Computed values

| formula | space group | system | functional | remark | result |
|---|---|---|---|---|---|
| ordered Ta₀.₅Nb₀.₅C | R3m, no. 160 | - | PBEsol | - | K_0 321 GPa |
| ordered Cs₁.₅Na₀.₅Mo₀.₅W₀.₅O₄ | P3m1, no. 156 | +0.5% biaxial strain in the (0001) plane | r2SCAN | - | strain component in the direction normal to (0001) -0.114 % |
| V₂MoO₈ | Cmm2, no. 35 | +2% uniaxial strain along [001] | PBEsol | without LO-TO splitting | highest-frequency Γ mode without LO–TO splitting 985 cm^-1 |
| Ti₃Ge₄Si₂ | C222, no. 21 | - | SCAN | - | near-Fermi-level density of states (DOS, window half-width ≈ 0.2 eV) 0.416 states/eV per atom |
| Mg₃Zn₃SiO₈ | C2/m, no. 12 | - | PBEsol | - | minimum optical phonon frequency ω_min at the Γ point (imaginary modes negative) 90.43 cm^-1; relative permittivity ε_r (electronic contribution, averaged over directions) 3.780; directionally averaged long-wavelength refractive index 1.944 |
| ZrTe₂ | R3̄m, no. 166 | +2.4% uniaxial strain along [11-20] | r2SCAN+D3(BJ) | - | near-Fermi-level density of states (DOS, window half-width ≈ 0.2 eV) 0.184 states/eV per atom; ⟨v_F⟩ 4.073 10⁵ m/s; energy relative to the unstrained structure 3.876 meV per atom; uniaxial stress σ (positive in tension) 1.588 GPa |
| ordered Hf₀.₇₅Zr₀.₂₅Se₂ | C2/m, no. 12 | - | mBJ | - | theoretical minimum direct energy gap 0.583 eV |
| ordered Mg₀.₂₅Zn₁.₇₅Si | P4̄3m, no. 215 | - | PBEsol | - | K_0 78 GPa |
| BaSrCdP2 | Cmc21 | on the lattice of BaSrZnP2 | PBE0 | - | minimum optical phonon frequency ω_min at the Γ point (imaginary modes negative) 72.37 cm^-1 |
| ordered Cd₀.₅Hg₀.₅S | P3m1, no. 156 | - | PET-OMat-S (machine-learned potential) | - | directionally averaged lattice thermal conductivity κ_L at room temperature 2.391 W/(m·K); lattice contribution to the thermal conductivity normal to the c axis at room temperature 2.613 W/(m·K); c-axis lattice thermal conductivity at room temperature 1.947 W/(m·K); orientation-averaged phonon thermal conductivity at room temperature for isotopically pure material 2.422 W/(m·K) |
| WRu₅Al₄ | P4/mmm, no. 123 | - | PBEsol | without LO-TO splitting | highest-frequency Γ mode without LO–TO splitting 347 cm^-1 |
| ordered Mg₀.₁₂₅Cd₀.₈₇₅S₀.₁₂₅Se₀.₈₇₅ | P3m1, no. 156 | - | PBEsol | - | Debye characteristic temperature from elastic data 188.1 K |
| KIn₄I₅ | I4/m, no. 87 | - | PBEsol | - | V/N 40 Å³/atom |
| H₃OCl | R3m, no. 160 | - | SevenNet-0+D3(BJ) (machine-learned potential) | without LO-TO splitting | highest-frequency Γ mode without LO–TO splitting 2861 cm^-1 |
| HfZr₂N | C2, no. 5 | +1% uniaxial strain along [100], other dimensions held | MACE-MPA-0 (machine-learned potential) | - | minimum optical phonon frequency ω_min at the Γ point (imaginary modes negative) 77.62 cm^-1 |
| AgNCO | Cmcm, no. 63 | -1% biaxial strain in the (100) plane | rVV10 | - | V/N 15 Å³/atom |
| Sn₂PtS₄Se₂ | P3m1, no. 156 | - | rVV10 | - | K_0 41 GPa |
| AgPbBr₃ | Pm, no. 6 | -1.2% biaxial strain in the (001) plane | r2SCAN+rVV10 | - | energy relative to the unstrained structure 1.037 meV per atom; direction-averaged in-plane stress σ_ip (positive for tension) -0.310 GPa |
| ZrHgTe2 | R-3m | on the lattice of ZrHgSe2 | LAK | - | near-Fermi-level density of states (DOS, window half-width ≈ 0.2 eV) 0.241 states/eV per atom; ⟨v_F⟩ 5.807 10⁵ m/s |
| C₂BiO₃ | C2/m, no. 12 | -0.8% biaxial strain in the (100) plane | evGW@r2SCAN | - | theoretical minimum direct energy gap 4.946 eV |
| Cu₂HfSe₃ | C2/m, no. 12 | - | r2SCAN | - | minimum optical phonon frequency ω_min at the Γ point (imaginary modes negative) 42.46 cm^-1; directionally averaged lattice thermal conductivity κ_L at room temperature 1.485 W/(m·K); orientation-averaged phonon thermal conductivity at room temperature for isotopically pure material 1.488 W/(m·K) |
| TaV₅ | C2/m, no. 12 | - | r2SCAN+D3(BJ) | - | V/N 14 Å³/atom |
| ZrAu | P4/nmm, no. 129 | - | HSE06 | doubtful: it includes the strain energy of another functional's geometry | heat of formation -0.6 eV/atom |
| Li3Lu3Zn2Ag | P-62m | - | r2SCAN+SOC | - | heat of formation -0.2 eV/atom |